ScNiSb(100) with a CuGaO2(01-12) overlayer / r2SCAN+rVV10 / work of separation per unit area: 1.33 J/m^2 / minimum distance across the interface d_min: 2.25 angstrom / interface dipole: 0.05 eV
film of crystalline HfTiC2 on ZrO2, interfacial oxygen 2 nm⁻² / r2SCAN meta-GGA (remark: a learned potential made the glass; this method failed its lab check) / WF_eff: 3.543 eV
NbGe2 on InAs(001) / r2SCAN meta-GGA / areal energy density of the interface: 1.28 J/m^2
amorphous Hf0.8Dy0.2O1.9 on 4H-SiC / dielectric-dependent PBE0 (remark: a learned potential made the glass; 4f levels left out) / calculated insulator band gap: 6.203 eV
Ta5Si3/Si(111) contact / r2SCAN with HSE06 band edges / Schottky barrier Φn: 0.41 eV / Schottky barrier Φp: 0.71 eV
film of Mo3Au on ZrO2 / r2SCAN meta-GGA (remark: a learned potential made the glass) / separated-electrode WF: 4.271 eV / unrelaxed work of separation: 1.839 J/m^2
CaHfO3/LaGa0.25Sc0.75O3 on CaHfO3(001) / a dielectric-dependent hybrid with spin–orbit coupling / valence band discontinuity ΔEv (positive if higher in CaHfO3): -0.438 eV / calculated bandgap of CaHfO3: 6.698 eV / calculated bandgap of LaGa0.25Sc0.75O3: 6.397 eV
film of crystalline WAlC2 on ZrO2, interfacial oxygen 4.5 nm⁻² / r2SCAN with HSE06 band edges (remark: a learned potential made the glass; doubtful) / Schottky barrier Φp: 4.115 eV
CoAl(110) on Al2O3(01−12) (corundum structure) / r2SCAN+rVV10 / interfacial distance: 1.96 angstrom
ScSb(100) with a NiGe(011) overlayer / r2SCAN+rVV10 / work of separation per unit area: 1.17 J/m^2 / minimum distance across the interface d_min: 2.59 angstrom / work function difference (NiGe minus ScSb): 0.51 eV
PbF2(111) with a TiSe2(0001) overlayer / r2SCAN+rVV10 (remark: this method failed a lab check: work of separation) / work of separation per unit area: 0.28 J/m^2
Pd5In3/InAlP2(001) contact / r2SCAN meta-GGA / areal energy density of the interface: 0.83 J/m^2
amorphous Hf0.6Sc0.4O1.8 on 4H-SiC / r2SCAN with hybrid band edges (remark: a learned potential made the glass) / VBO (hole barrier): 2.286 eV
Pt(001)–polar orthorhombic hafnia-structured ZrO2(210) interface / r2SCAN+rVV10 with HSE06 band edges / Schottky barrier Φn: 2.73 eV
Pt3Zn/Si(111) contact / r2SCAN meta-GGA / areal energy density of the interface: -1.65 J/m^2
Hf3Si2/ZnS(001) contact / r2SCAN meta-GGA / areal energy density of the interface: 0.36 J/m^2
TiOs/Ga2AsSb(001) contact / r2SCAN with HSE06 band edges (remark: this method failed its lab check) / Schottky barrier Φn: 0.29 eV / Schottky barrier Φp: 0.12 eV
Ga_Si substitutional impurity at the ScSi(010)∥Si(001) interface, at a coverage of 1.69 × 10¹⁴ atoms cm⁻² / r2SCAN meta-GGA (remark: the Fermi level reaches a band edge; a lone dopant may differ; an idealized interface; this method failed its lab check) / electron injection barrier at the contact: 0.00 eV / SBH for holes: 0.78 eV
PbHfO3/KNbO3 heterojunction, (001) orientation, at the in-plane lattice constant of PbHfO3 / a dielectric-dependent hybrid with spin–orbit coupling / valence band discontinuity ΔEv (positive if higher in PbHfO3): 0.469 eV / calculated bandgap of PbHfO3: 3.484 eV / calculated bandgap of KNbO3: 2.670 eV
SrCO3(100) grown on Ga2Te5(101) / r2SCAN+rVV10 with HSE06 band edges / valence band discontinuity ΔEv (positive if higher in SrCO3): -2.66 eV / conduction band discontinuity ΔEc (positive if higher in SrCO3): 2.24 eV
Bi replacing N at the interface between In0.25Ga0.75N and the GaN(0001) substrate, at a coverage of 2.85 × 10¹⁴ atoms cm⁻² / r2SCAN meta-GGA / energy for N-site substitution in the GaN interior with respect to the main interfacial site: 0.70 eV / energy at the N site in the sixth atomic layer of GaN relative to the main interface site: 0.68 eV / energy to move the impurity from the main interface site to the N site in the fourth atomic layer of GaN: 0.64 eV / energy difference ΔE (N site in the 2nd GaN atomic plane minus main interfacial site): 0.52 eV / relative energy when substituting for N in the first In0.25Ga0.75N atomic layer (main interface site = 0): 0.00 eV / energy for N-site substitution in the In0.25Ga0.75N interior with respect to the main interfacial site: 0.09 eV
C2/m NbSb2(001) on Fm-3m ThO2(111) / r2SCAN+rVV10 (remark: this method failed a lab check: work of separation) / work of separation per unit area: 1.32 J/m^2
amorphous Ga2Sn2O7 on monolayer WSe2 / r2SCAN meta-GGA (remark: a learned potential made the glass; this method failed its lab check) / ρ (insulator): 5.742 g/cm³ / insulator ε∞: 3.838
TiS/β-Ga2O3(010) contact / r2SCAN meta-GGA / areal energy density of the interface: -0.03 J/m^2
Bi(0001)–NaCl(110) interface / r2SCAN+rVV10 / interfacial distance: 2.96 angstrom
β-Al1.25In0.25Ga0.5O3/β-In0.25Ga1.75O3 on β-AlIn0.25Ga0.75O3(−201) / a dielectric-dependent hybrid with spin–orbit coupling (remark: this method failed a lab check: barrier for holes) / valence band discontinuity ΔEv (positive if higher in β-Al1.25In0.25Ga0.5O3): -0.287 eV
Er3Si5/Si(111) contact, with segregated Ti / r2SCAN with HSE06 band edges (remark: this method failed its lab check; 4f levels left out) / Schottky barrier Φn: 0.16 eV / Schottky barrier Φp: 0.96 eV
R-3 ZnTiO3(10-14) on F-43m ZnTe(110) / r2SCAN+rVV10 / work of separation per unit area: 0.55 J/m^2 / minimum distance across the interface d_min: 1.98 angstrom / interface dipole: -0.01 eV
tetragonal MoO2(100) contact to CaGa2As2(10-14) / r2SCAN+rVV10 with HSE06 band edges (remark: this method failed a lab check: a barrier's change between two metals on one substrate) / Schottky barrier Φn: 1.10 eV / Schottky barrier Φp: -0.70 eV
BaSb2O6(10-11) with a Ta2N(10-10) overlayer / r2SCAN+rVV10 / minimum distance across the interface d_min: 1.86 angstrom / interface dipole: -0.11 eV
Na/4H-SiC(000-1) contact / r2SCAN meta-GGA / areal energy density of the interface: 1.91 J/m^2
P-3m1 Ba3MgNb2O9(11-20) on P21/c Ba3As14(010) / r2SCAN+rVV10 with HSE06 band edges / valence band discontinuity ΔEv (positive if higher in Ba3MgNb2O9): -2.12 eV / conduction band discontinuity ΔEc (positive if higher in Ba3MgNb2O9): 0.38 eV